Crystal; Space group; Method; Result
CuBe2GaTe4; I-42m; r2SCAN+rVV10; "mean Bader charge (Cu) 0.19 e; mean Bader charge (Be) 1.54 e; mean Bader charge (Ga) 0.69 e; mean Bader charge (Te) -0.99 e"
KLu(C2O4)2·4H2O; I41/a; r2SCAN+rVV10; "nearest neighbours (H–O) 0.97 Å; nearest neighbours (C–O) 1.25 Å; nearest neighbours (Lu–O) 2.29 Å; nearest neighbours (K–O) 2.74 Å"
Mg2NiPt; I4/mmm; r²SCAN; "mean Bader charge (Mg) 1.59 e; mean Bader charge (Ni) -0.82 e; mean Bader charge (Pt) -2.37 e"
Y6BiP2Se3; C2/m, monoclinic; r2SCAN+rVV10; states at Fermi level with spin-orbit coupling 0.32 per eV per atom